We ran rev-vdW-DF2 on the ring species CH2CH2CH2CH2CH2 adsorbed on hexagonal-phase MoSi2(10-11) with Si as the outermost layer (remark: this method missed its lab check on binding energies) and found that its harmonic free energy of adsorption at 10 Pa (200 °C) is 0.71 eV, its harmonic free energy of adsorption at 10 Pa (300 °C) is 0.94 eV and its harmonic free energy of adsorption at 10 Pa (400 °C) is 1.17 eV. We ran r2SCAN+rVV10//rev-vdW-DF2 on surface-bound Hf(N(CH3)2)4 on HfN (100), Hf/N-terminated (remark: the same calculation in rev-vdW-DF2 missed its lab check on binding energies; the program warned about an electronic state) and found that its harmonic free energy of adsorption at 10 Pa (200 °C) is -1.91 eV, its harmonic free energy of adsorption at 10 Pa (300 °C) is -1.53 eV and its harmonic free energy of adsorption at 10 Pa (400 °C) is -1.14 eV. When W(110) with adsorbed AlH2(N(CH3)2) is calculated with rev-vdW-DF2 (remark: this method missed its lab check on binding energies), the harmonic free energy of adsorption at 10 Pa (200 °C) is -2.02 eV, the harmonic free energy of adsorption at 10 Pa (300 °C) is -1.73 eV and the harmonic free energy of adsorption at 10 Pa (400 °C) is -1.45 eV. We ran r2SCAN+rVV10//rev-vdW-DF2 on Zn(C2H5)2 on Mo(110) (remark: the same calculation in rev-vdW-DF2 missed its lab check on binding energies; some starts fell apart, so it may be short-lived) and found that its harmonic free energy of adsorption at 10 Pa (200 °C) is -0.79 eV, its harmonic free energy of adsorption at 10 Pa (300 °C) is -0.53 eV and its harmonic free energy of adsorption at 10 Pa (400 °C) is -0.28 eV. We ran r2SCAN+rVV10//rev-vdW-DF2 on Co(iPr-dad)2 adsorbed on Si-terminated CoSi2(111) (iPr-dad: 1,4-diisopropyl-1,4-diazabutadiene) (remark: the same calculation in rev-vdW-DF2 missed its lab check on binding energies) and found that its harmonic free energy of adsorption at 10 Pa (200 °C) is 0.22 eV, its harmonic free energy of adsorption at 10 Pa (300 °C) is 0.55 eV and its harmonic free energy of adsorption at 10 Pa (400 °C) is 0.88 eV. When Ir(211) with adsorbed BH2OC(CH3)(CHC(CH3)(O)) is calculated with RPBE//rev-vdW-DF2 (remark: the same calculation in rev-vdW-DF2 missed its lab check on binding energies; a bond is so stretched that an adsorbate may be little more than its pieces; some starts fell apart, so it may be short-lived), the harmonic free energy of adsorption at 10 Pa (200 °C) is 0.20 eV, the harmonic free energy of adsorption at 10 Pa (300 °C) is 0.49 eV and the harmonic free energy of adsorption at 10 Pa (400 °C) is 0.78 eV. We ran r2SCAN+rVV10//rev-vdW-DF2 on CO(ads) on Si-terminated WSi2(112), tetragonal phase (remark: the same calculation in rev-vdW-DF2 missed its lab check on binding energies) and found that its harmonic free energy of adsorption at 10 Pa (200 °C) is 0.35 eV, its harmonic free energy of adsorption at 10 Pa (300 °C) is 0.58 eV and its harmonic free energy of adsorption at 10 Pa (400 °C) is 0.82 eV. When CH3CH(CH3)CH3 on Ru(10-15) is calculated with rev-vdW-DF2 (remark: this method missed its lab check on binding energies), the harmonic free energy of adsorption at 10 Pa (200 °C) is 0.41 eV, the harmonic free energy of adsorption at 10 Pa (300 °C) is 0.65 eV and the harmonic free energy of adsorption at 10 Pa (400 °C) is 0.88 eV. We ran RPBE//rev-vdW-DF2 on Al(CH2CHCH2)I2 on Al/Ni-terminated NiAl(110) (remark: the same calculation in rev-vdW-DF2 missed its lab check on binding energies; a bond is so stretched that an adsorbate may be little more than its pieces; some starts fell apart, so it may be short-lived) and found that its harmonic free energy of adsorption at 10 Pa (200 °C) is 0.65 eV, its harmonic free energy of adsorption at 10 Pa (300 °C) is 0.93 eV and its harmonic free energy of adsorption at 10 Pa (400 °C) is 1.22 eV. We ran r2SCAN+rVV10//rev-vdW-DF2 on the Al(CH3CH(CH2)CH3)2F surface species on the (Al,Co)-terminated CoAl(110) facet (remark: the same calculation in rev-vdW-DF2 missed its lab check on binding energies; some starts fell apart, so it may be short-lived; the slab's lower magnetic state isn't used) and found that its harmonic free energy of adsorption at 10 Pa (200 °C) is -0.78 eV, its harmonic free energy of adsorption at 10 Pa (300 °C) is -0.46 eV and its harmonic free energy of adsorption at 10 Pa (400 °C) is -0.15 eV. When adsorbed TaI4 on ε-TaN(10-11) (N termination) is calculated with r2SCAN+rVV10//rev-vdW-DF2 (remark: the same calculation in rev-vdW-DF2 missed its lab check on binding energies; some starts fell apart, so it may be short-lived), the harmonic free energy of adsorption at 10 Pa (200 °C) is -4.29 eV, the harmonic free energy of adsorption at 10 Pa (300 °C) is -4.00 eV and the harmonic free energy of adsorption at 10 Pa (400 °C) is -3.71 eV. We ran optB88-vdW//rev-vdW-DF2 on SiCl3OCH(CH3)2 adspecies on the Si termination of C54 TiSi2(111) (remark: the same calculation in rev-vdW-DF2 missed its lab check on binding energies) and found that its harmonic free energy of adsorption at 10 Pa (200 °C) is 0.60 eV, its harmonic free energy of adsorption at 10 Pa (300 °C) is 0.87 eV and its harmonic free energy of adsorption at 10 Pa (400 °C) is 1.13 eV. When CH3Br on Al/Sc-terminated Al3Sc(111) is calculated with rev-vdW-DF2 (remark: this method missed its lab check on binding energies), the harmonic free energy of adsorption at 10 Pa (200 °C) is 0.42 eV, the harmonic free energy of adsorption at 10 Pa (300 °C) is 0.64 eV and the harmonic free energy of adsorption at 10 Pa (400 °C) is 0.85 eV. When AlH3(N(CH3)3) adsorbate on the Al/Rh-terminated (110) surface of RhAl is calculated with RPBE//rev-vdW-DF2 (remark: the same calculation in rev-vdW-DF2 missed its lab check on binding energies), the harmonic free energy of adsorption at 10 Pa (200 °C) is -0.93 eV, the harmonic free energy of adsorption at 10 Pa (300 °C) is -0.67 eV and the harmonic free energy of adsorption at 10 Pa (400 °C) is -0.41 eV. We ran rev-vdW-DF2 on CpH adsorbed on Si-terminated NbSi2(10-12) (remark: this method missed its lab check on binding energies) and found that its harmonic free energy of adsorption at 10 Pa (200 °C) is 0.02 eV, its harmonic free energy of adsorption at 10 Pa (300 °C) is 0.30 eV and its harmonic free energy of adsorption at 10 Pa (400 °C) is 0.59 eV. When Al(CH3)2I adsorbed on Al-terminated Al3Ta(110) is calculated with r2SCAN+rVV10//rev-vdW-DF2 (remark: the same calculation in rev-vdW-DF2 missed its lab check on binding energies; some starts fell apart, so it may be short-lived), the harmonic free energy of adsorption at 10 Pa (200 °C) is -0.37 eV, the harmonic free energy of adsorption at 10 Pa (300 °C) is -0.08 eV and the harmonic free energy of adsorption at 10 Pa (400 °C) is 0.20 eV. We ran optB88-vdW//rev-vdW-DF2 on SiCl3OCH(CH2N(CH3)2)(CH3) adsorbed on Si-terminated NiSi2(111) (remark: the same calculation in rev-vdW-DF2 missed its lab check on binding energies) and found that its harmonic free energy of adsorption at 10 Pa (200 °C) is 0.24 eV, its harmonic free energy of adsorption at 10 Pa (300 °C) is 0.54 eV and its harmonic free energy of adsorption at 10 Pa (400 °C) is 0.84 eV. When (CH3)3CNH2 adsorbed on Co(0001) is calculated with r2SCAN+rVV10//rev-vdW-DF2 (remark: the same calculation in rev-vdW-DF2 missed its lab check on binding energies), the harmonic free energy of adsorption at 10 Pa (200 °C) is 0.03 eV, the harmonic free energy of adsorption at 10 Pa (300 °C) is 0.29 eV and the harmonic free energy of adsorption at 10 Pa (400 °C) is 0.55 eV. When CH3NCH2 adsorbed on the Mo/N-terminated (001) surface of β-Mo2N is calculated with rev-vdW-DF2 (remark: this method missed its lab check on binding energies), the harmonic free energy of adsorption at 10 Pa (200 °C) is -1.17 eV, the harmonic free energy of adsorption at 10 Pa (300 °C) is -0.89 eV and the harmonic free energy of adsorption at 10 Pa (400 °C) is -0.62 eV. We ran optB88-vdW//rev-vdW-DF2 on SiH(CH3)3 adsorbed on Cu(111) (remark: the same calculation in rev-vdW-DF2 missed its lab check on binding energies) and found that its harmonic free energy of adsorption at 10 Pa (200 °C) is 0.48 eV, its harmonic free energy of adsorption at 10 Pa (300 °C) is 0.70 eV and its harmonic free energy of adsorption at 10 Pa (400 °C) is 0.92 eV. When CH3CHNCH3 adsorbed on Si-terminated IrSi(011) (axes b < a < c) is calculated with r2SCAN+rVV10//rev-vdW-DF2 (remark: the same calculation in rev-vdW-DF2 missed its lab check on binding energies), the harmonic free energy of adsorption at 10 Pa (200 °C) is -0.64 eV, the harmonic free energy of adsorption at 10 Pa (300 °C) is -0.38 eV and the harmonic free energy of adsorption at 10 Pa (400 °C) is -0.13 eV. When CH3I on Si/Ti-terminated Ti5Si3(0001) is calculated with rev-vdW-DF2 (remark: this method missed its lab check on binding energies; the program warned about an electronic state; some starts fell apart, so it may be short-lived), the harmonic free energy of adsorption at 10 Pa (200 °C) is -0.15 eV, the harmonic free energy of adsorption at 10 Pa (300 °C) is 0.07 eV and the harmonic free energy of adsorption at 10 Pa (400 °C) is 0.28 eV. We ran RPBE//rev-vdW-DF2 on Cl(ads) on IrAl(110), Al/Ir-terminated (remark: the same calculation in rev-vdW-DF2 missed its lab check on binding energies) and found that its harmonic free energy of adsorption at 10 Pa (200 °C) is -1.81 eV, its harmonic free energy of adsorption at 10 Pa (300 °C) is -1.61 eV and its harmonic free energy of adsorption at 10 Pa (400 °C) is -1.41 eV. We ran rev-vdW-DF2 on Ru(acac)3 adsorbed on Ru/Si-terminated CsCl-type RuSi(110) (acac: acetylacetonate) (remark: this method missed its lab check on binding energies) and found that its harmonic free energy of adsorption at 10 Pa (200 °C) is 0.61 eV, its harmonic free energy of adsorption at 10 Pa (300 °C) is 1.00 eV and its harmonic free energy of adsorption at 10 Pa (400 °C) is 1.39 eV.